First-principles data

HSE gives Si<sub>As</sub>–V<sub>Ga</sub> in zinc-blende GaAs in F-43m (charge -1, spin 1/2, about Cs symmetry, nucleus: As with 3 Ga at 2.42 to 2.46 Å, 3.74 Å from the atom with the most spin, mean of 2 alike) (remark: this charge is never the stable one) a ⁷⁵As NQCC of -44.9 MHz, a η of 0.20, a Voronoi spin population of the atom of 0.034 electrons, a PAW-sphere s spin population of the atom of 0.005 electrons, a net p-electron spin within the atom's projector augmented-wave sphere of 0.015 electrons and a N<sub>d</sub>↑ − N<sub>d</sub>↓ in the atom's PAW sphere of 0.001 electrons.